With r2SCAN+SOC, we obtain for BiIn2SbSe4 (P2/m) an average volume per atom of 27.3 Å^3/atom.